DFT results

compound & space group & system & method & remark & result \\
\hline
non-crystalline In–Ga–Zn oxide with [In]:[Ga]:[Zn] = 5:1:6 & - & O atom (bonded to 2 In, 1 Ga and 1 Zn; 3.85 Å from the defect) at an O vacancy holding one H (charge -1; as H on metal; the missing O was bonded to 4 In; nearest metals In at 1.5 Å, In at 2.1 Å, In at 2.2 Å, In at 2.5 Å and Zn at 3.7 Å) & LAK on r2SCAN geometries & such values missed their lab check; a learned potential made the glass; it may ionize in a larger cell; metals trap two of the electrons, and in HSE06 such forms are almost never as stable as charge +1 & quadrupole coupling C_Q of ¹⁷O -2.61 MHz \\
MgZn₇Se₈ & F-43m & platinum at the magnesium position (Pt_Mg), an ordered alloy & r2SCAN with HSE06 band edges & - & zero phonon line (electron capture at charge +1) 1.65 eV; relaxation energy (electron capture at charge +1) 0.31 eV; mean phonon energy (electron capture at charge +1) 18 meV; lower bound on the Huang Rhys factor (electron capture at charge +1) 17.1; classical barrier to nonradiative capture (electron capture at charge +1) 1.45 eV; emission width at 300 K (electron capture at charge +1) 0.30 eV \\
NH/TiN(111) (1 ML, bulk-continuation N sites) & - & surface N atom (bonded to 3 Ti, and to Al of the adsorbate; level with the adsorbate-free surface's top heavy atom) beside the adsorbed product of the step N-H* + AlCl3 → N-AlCl2* + HCl, coverage 1.08 per nm² & PBEsol ΔSCF on r2SCAN+rVV10 geometries & its lab check passed, but had no case like this; an idealized termination; the product may have lower forms & core-level N 1s binding energy (from the Fermi level, calibrated to one measured line) 396.18 eV; core-level N 1s binding-energy shift (relative to the substrate's own line) -1.26 eV \\
reaction Ti(N(CH3)2)2Cl2* → Ti(N(CH3)2)2Cl* + Cl* on Al-terminated Al3Ti(110) precovered with 8.6 Cl per nm² & - & 1.4 nm² cell & optB88-vdW//rev-vdW-DF2 & the same calculation in rev-vdW-DF2 missed its lab check on clean surfaces' barriers; the surface itself rearranges; the layer rearranges into a higher form than its reference, and a lower one may exist; may include a further rebuilding of the surface; the layer is metastable; only an estimate, as no saddle converged; it binds differently on the clean surface & energy of the transition state less that on the clean surface, both relative to the gas 2.53 eV \\
a Ga dangling bond (backed by two As and one O) near the interface of Al2O3 on cation-terminated In0.5Ga0.5As(001) & - & 0.5 Å into the In0.5Ga0.5As from interface 2, the lower cation-terminated (001) face of In0.5Ga0.5As against Al2O3, total charge 0, reaction: Ga• + H2 → Ga-H + H & r²SCAN & one path at one site in one model; not checked against measurements & reaction energy from separated reactants to separated products 1.65 eV \\
clean GaSb(110) & - & reaction Mg (adatom) + Ga (top layer) → Mg (top layer) + Ga (adatom) (incorporation of an adatom), 1.58 nm² cell & rev-vdW-DF2//r2SCAN+rVV10 & not checked against measurements; includes a rearrangement of the surface & incorporation energy (negative if favourable) -0.28 eV \\
MoO₂Br₂(a) → MoOBr₂(a) + O(a) on Si-terminated Mo₃Si(110) predosed to a coverage of 7.4 Cl atoms/nm² & - & 1.35 nm² cell & harmonic transition-state theory on r2SCAN+rVV10//rev-vdW-DF2 & the same calculation in rev-vdW-DF2 missed its lab check on clean surfaces' barriers; the saddle has no imaginary mode on a rigid slab; the layer rearranges into a higher form than its reference, and a lower one may exist; may be too fast, as any rise to the separated fragments isn't counted & log10 of the reaction probability per collision from the gas (300 °C, if the layer doesn't block it) 0.0 \\
bare Ta(110) & - & etch step SF6(g) → F (on 2 Ta) + 4 F (each on 3 Ta) + SF (on 4 Ta) (SF6 breaking its S-F bond), 1.23 nm² cell & r2SCAN+rVV10 & not checked against measurements & adsorption energy before reaction (negative if bound) -0.23 eV; reaction energy (from the separated reactants to the product) -16.53 eV \\
reaction Rh(EtCp)(cod)* + O* → Rh(cyclo[CCH2CH2CHCHCH2CH2CH])(EtCp)* + OH* on Rh(211) precovered with 7.9 O per nm² & - & 1.78 nm² cell, cod: 1,5-cyclooctadiene & harmonic transition-state theory on optB88-vdW//rev-vdW-DF2 & the same calculation in rev-vdW-DF2 missed its lab check on clean surfaces' barriers; the layer rearranges into a higher form than its reference, and a lower one may exist; the barrier may be too high, as the path starts above the reactants' lowest state; the surface itself rearranges; may be too fast, as any rise to the separated fragments isn't counted & log10 of the forward rate constant in s⁻¹ (200 °C, per site at unit coverages) -4.2; log10 of the forward rate constant in s⁻¹ (300 °C, per site at unit coverages) -1.2; log10 of the forward rate constant in s⁻¹ (400 °C, per site at unit coverages) 0.9 \\
WC & P-6m2 & copper atoms randomly occupying tungsten lattice sites, 2.9 per 100 lattice sites, or 6% of the W sites & GGA-PBEsol & - & density 15.3 g/cm³; volume change from the perfect crystal with as many sites (uncertain by 0.5 points or more) -0.3 % \\
amorphous Al₂O₃ film on amorphous InGaZn₄O₇ & - & O atom (bonded to 1 Ga at 1.86 Å and 3 Zn at 2.00 to 2.11 Å; 3.3 Å from the defect's centre; 4.2 Å into the amorphous InGaZn4O7 from the interface) at an O vacancy (charge +2; 1.0 Å into the amorphous InGaZn4O7 from the interface) in a stack & HSE06 ΔSCF & atoms' shifts narrowly missed their lab check; one small model of the interface; includes a wider rearrangement of the stack & core-level O 1s binding-energy shift (relative to the same atom without the defect) 0.08 eV \\
MgO & - & titanium–boron defect pair (Ti_Mg–B_Mg), charge +2, spin 1/2, about C1 symmetry, nucleus: O with 5 Mg at 2.09 to 2.16 Å and 1 Ti at 2.10 Å, 2.1 Å from the atom with the most spin & r2SCAN on HSE06 geometries & - & quadrupole coupling eQVzz/h of ¹⁷O 0.52 MHz; net spin on the atom (in its Voronoi cell) 0.029 electrons \\
C & Fd-3m & nitrogen–magnesium defect pair (N_C–Mg_C), charge 0, spin 1/2, about Cs symmetry, nucleus: C with 4 C at 1.48 to 1.55 Å, 1.48 Å from the atom with the most spin & r2SCAN on HSE06 geometries & - & net spin on the atom (in its Voronoi cell) -0.001 electrons \\
hydroxylated monoclinic ZrO2(-111), with 4.5 bridging OH per nm² & - & O atom (bonded to C and Hf, and to Zr of the surface; one of 2 alike) of intact adsorbed Hf(OMe)4, coverage 0.75 per nm² & PBEsol ΔSCF on r2SCAN+rVV10 geometries & not checked against measurements; a bond of the surface opens & core-level O 1s binding-energy shift (relative to O bonded to C and Hf in gaseous Hf(OMe)4) -0.67 eV \\
intermediate of the gas-phase ligand exchange Ni(acac)2 + Al(CH3)3 → Ni(acac)(CH3) + Al(acac)(CH3)2 & - & triplet, with both the old and the new bonds; acac: acetylacetonate & ωB97X-D3(BJ) & - & total Hirshfeld charge on the first reactant's atoms 0.17 e; net spin population on the first reactant's atoms 1.94 \\
Ti₂AlC & P6₃/mmc & Cl bound to the C vacancy, Cl next to 6 Ti & r2SCAN+rVV10 on rescaled r2SCAN geometries & not checked against measurements & binding energy of interstitial Cl to the vacancy (positive if they attract, without zero-point energy) 2.48 eV; binding energy of interstitial Cl to the vacancy (positive if they attract, with zero-point energy from r2SCAN) 2.46 eV \\